Calculated properties

transition-state theory on r²SCAN+rVV10 predicts that the reaction Zr-O + H2 → Zr-H + H-O of one molecule with one Zr-O bond in a-Zr2Al2O7 (single site chosen for a low-energy product: bond length 2 Å, Zr under attack bound to 6 O, departing O bound to 3 Zr with angles of 103° and 126° to that bond) (remark: not checked against measurements; a learned potential made the glass; other bonds change too; the search is unsure in glasses with a metal; the attacked bond doesn't fully break; no tunnelling or back reaction) has a log10 of the rate per bond in s⁻¹ (in equilibrium with the gas at 1 bar, 400 °C) of -3.0 and a log10 of the rate per bond in s⁻¹ (in equilibrium with the gas at 1 bar, 900 °C) of 1.0.
RPBE//r²SCAN+rVV10 gives the ligand transfer O* + SiF4 → O-SiF3* + F*, which hands F to a top Sn atom (originally bonded to 5 O) on SnO2 (rutile, P4₂/mnm, clean (110) surface) (1.29 nm^2 surface supercell) (remark: not checked against measurements; sensitive to the slab's thickness) an activation barrier (from the adsorbed state) of 0.00 eV, a transition-state energy (relative to the separated reactants) of 0.24 eV, a reverse barrier of 0.98 eV and an overall barrier (largest rise from any state to a later one) of 0.25 eV.